the aqueous conversion of [Fe(C6H5O2)(H2O)4]⁺ (octahedral, quintet, ligand bound by 1 phenolic O and 1 phenolic OH, protonated at coordinated phenolic O) to [Fe(C6H5O2)(H2O)3]⁺ (trigonal bipyramidal, quintet, ligand bound by 1 phenolic O and 1 phenolic OH, protonated at coordinated phenolic O), balanced by liquid water; ligand, in any protonation state: catecholate; ωB97M-V/SMD//B3LYP-D4 with no outer waters (remark: not checked against measurements); ΔG°(25 °C) 13.0 kJ/mol
monoclinic HfO2 (P2_1/c, no. 14), defect pair of Nb on the Hf site and C on the O site, charge -2, spin 1/2, on the O site with 4 Hf at a mean 2.20 Å, about C1 symmetry, nucleus: Nb with 1 C at 1.99 Å and 6 O at 2.10 to 2.36 Å, part of the defect and with the most spin; HSE06 (remark: transition-metal guests' couplings missed their lab check; the orbital term is left out, and may be large); axial part (A∥ − A_iso)/2 of the niobium-93 hyperfine tensor -94.7 MHz
zinc-blende ZnSe (F-43m), vacancy on Se's site, charge +2, no free-carrier scattering, 1e20 defects/cm³; r2SCAN + T-matrix and Boltzmann transport (remark: this method missed its lab check on dopants that give free carriers; the defect's scattering is probably a little low; a lower structure may have been missed; this charge state may not be the stable one); mode-averaged phonon-defect scattering rate at ν = 0.5 THz 0.42 ns⁻¹; mode-averaged phonon-defect scattering rate at ν = 1 THz 10 ns⁻¹; mode-averaged phonon-defect scattering rate at ν = 1.5 THz 78 ns⁻¹; mode-averaged phonon-defect scattering rate at ν = 2 THz 94 ns⁻¹; mode-averaged phonon-defect scattering rate at ν = 3 THz 110 ns⁻¹
ferroelectric LiNbO3 (R3c), Sc on Li's site; r2SCAN; scandium Bader net charge at a total defect charge of +2 2.11 e
hexagonal TaSi2 (P6_222, no. 180), vanadium interstitial; optB86b-vdW on r2SCAN geometries (remark: not checked against measurements); V defect formation energy (reference: elemental bulk V) 3.46 eV
gaseous TeOBr, name: bromooxotellurium; binary-encounter-Bethe (BEB) theory on G0W0 levels//ωB97X-D3(BJ) (remark: not checked against measurements); total EI cross section (70 eV) 10.5 Å²; total EI cross section (100 eV) 9.99 Å²; total EI cross section (200 eV) 7.69 Å²; total EI cross section (500 eV) 4.40 Å²; total EI cross section (1000 eV) 2.64 Å²
monoclinic ZrO2, Pb on the Zr site, charge +1, spin 1/2, about C1 symmetry, nucleus: O with 2 Zr at 2.08 to 2.13 Å, 1 O at 2.31 Å and 1 Pb at 2.49 Å, with the most spin; DD-PBE0 on HSE06 geometries; ¹⁷O hyperfine coupling (A_xx + A_yy + A_zz)/3 -46.0 MHz; anisotropic part b of the ¹⁷O hyperfine interaction (A∥ = a_iso + 2b) -84.1 MHz; eQV_zz/h at the ¹⁷O nucleus -10.2 MHz; spin density integrated over the atom's Voronoi cell 0.538 electrons
wurtzite ZnO, Ni on the Zn site, charge 0, spin 1, about Cs symmetry, nucleus: O with 1 Ni at 1.97 Å and 3 Zn at 1.97 to 1.98 Å, 1.97 Å from the atom with the most spin; PBEsol on HSE06 geometries; ¹⁷O hyperfine coupling (A_xx + A_yy + A_zz)/3 -11.6 MHz; anisotropic part b of the ¹⁷O hyperfine interaction (A∥ = a_iso + 2b) -9.00 MHz; eQV_zz/h at the ¹⁷O nucleus -1.43 MHz; spin density integrated over the atom's Voronoi cell 0.135 electrons
HfO2:(Y,P) in the polar Pca2₁ phase, on 6.25% and 6.25% of cation sites respectively, cell and ions relaxed to zero stress, single Hf28Y2P2O64 SQS cell, single-domain state, 1 along the long axis, 3 along P measured from the fluorite phase; PBEsol (remark: not checked against measurements); C11 284 GPa; C22 311 GPa; C33 327 GPa; C23 109 GPa; C13 104 GPa; C12 116 GPa
TiF4 on the Al-terminated (110) surface of Al3Ti precovered with 15.0 F/nm², in-plane cell area 1.4 nm²; rev-vdW-DF2 (remark: the surface itself rearranges; an adsorbed state may be short-lived; the layer has a lower arrangement that the search missed; may include a further rebuilding of the surface); net QTAIM charge on the adsorbate -0.02 e; ΔΦ_ads 0.19 eV; highest harmonic vibrational frequency of the adsorbate 766 1/cm
normal Si-Si linkage near the interface of Si-lattice-matched strained Si0.5Ge0.5(001) with SiO2, 1.6 Å into the Si0.5Ge0.5 from interface 1, total charge 0, reaction: Si-Si + NH3 → Si-NH2 + H-Si; r2SCAN + harmonic transition-state theory (remark: one path at one site in one model; an end point may not be fully relaxed; only H's modes are counted; no tunnelling; not checked against measurements); reverse H/D kinetic isotope effect at 125 °C 1.9; reverse H/D kinetic isotope effect at 400 °C 1.6
tetragonal SrTiO3(001) (TiO2 termination), clean at the outset, carrying 2.5 adsorbed HF per nm², removal of one surface atom as H2O(g), surface area of 1.21 nm² per cell; r2SCAN+rVV10 (remark: not checked against measurements; a rebuilt layer, which a real surface needn't reach; an upper bound); minimum removal energy over the sites sampled, any ligands coming from the surface 1.42 eV
reaction Mo(CH2CHCH2)Cp(CO)2* + O* → Mo(CH2CHCH2)Cp(CO)* + CO2* on Mo(110) precovered with 4.6 O per nm², in-plane cell area 1.75 nm²; RPBE//rev-vdW-DF2 (remark: the barrier may be too high, as the path starts above the reactants' lowest state; the clean surface's cell may differ in width); TS energy shift, covered minus clean surface, gas-referenced 1.55 eV
(001) face of germanium (2×1 structure, rest of the surface covered with Cl), band of the rock of SiH3 bonded to Ge (2 modes per cell) at the reacting site after the step SiH4(g) → SiH3* + H* (at the two atoms of one dimer (bare Ge and bare Ge)), in-plane cell area of 2.6 nm²; r2SCAN+rVV10 (remark: the product may have lower forms); intensity-weighted mean harmonic frequency 515 1/cm; harmonic wavenumber with deuterium substituted for hydrogen 380 1/cm
crystalline Si3Ge (P-4m2) with 3.8×10²⁰ cm⁻³ of N impurities at 1.04% Si-site occupancy, ordered alloy, periodic array of neutral dopants, site beside 4 Si, at the undoped r2SCAN lattice, site symmetry m; r2SCAN (remark: not checked against measurements; another form is close in energy, and other methods may prefer it); average first-shell distance around nitrogen 2.180 Å; min. NN distance of N 1.845 Å; longest N nearest-neighbor bond length 3.172 Å; displacement Δr of N relative to the host lattice site 0.60 Å; spin magnetic moment per dopant atom 1 μ_B; mean bond distance between the atom to be replaced and its first neighbours in the perfect host crystal 2.362 Å
cubic HfN (Fm-3m, no. 225), one I atom captured by the N monovacancy, I adjacent to 6 Hf and 12 N; r2SCAN+rVV10 on rescaled r2SCAN geometries (remark: not checked against measurements; the lowest interstitial has a host atom off its site, which may take a high barrier to reach; the small cell strains the interstitial, raising its energy; the small cell strains the trapped impurity, raising its energy); binding energy E_b between the vacancy and the I interstitial (zero-point vibrations omitted, positive if binding is favourable) 5.85 eV; vacancy trap binding energy for the iodine interstitial (attraction positive, r2SCAN ZPVE included) 5.85 eV